LDA run on HgMnS2 (P-4m2) (remark: not the ground state) finished: net spin moment = 1.24 Bohr magnetons per atom
PBEsol run on CrGaS2Br2, sheet finished: net spin moment = 0.50 Bohr magnetons per atom
LAK run on TaFeCaPbO6 (F-43m), at 12 GPa finished: net spin moment = 0.24 Bohr magnetons per atom
LDA run on Ru2ZrN3 (I4/mmm) finished: net spin moment = 0.15 Bohr magnetons per atom
HSE03 run on ferric oxychloride (P2/c), -0.5% uniaxial strain along [100] finished: net spin moment = 0.00 Bohr magnetons per atom
WC run on ordered K0.5Rb1.5NiO2 (Amm2), -2.4% biaxial strain in the (001) plane finished: net spin moment = 0.40 Bohr magnetons per atom
r²SCAN run on Cr2NiP2O10 (P21/c) finished: net spin moment = 0.13 Bohr magnetons per atom
PBE run on spinel cadmium chromite finished: net spin moment = 0.86 Bohr magnetons per atom
PBE run on RuCo3 (R-3m), -2% biaxial strain in the (0001) plane finished: net spin moment = 1.02 Bohr magnetons per atom
PBEsol run on YGdSi4 (I-4m2) finished: net spin moment = 1.13 Bohr magnetons per atom
optB88-vdW run on CrTaN2 (Imm2), on the lattice of TaNbN2 finished: net spin moment = 0.24 Bohr magnetons per atom
PBE run on OsMn3Sc11 (Fm-3m) finished: net spin moment = 0.34 Bohr magnetons per atom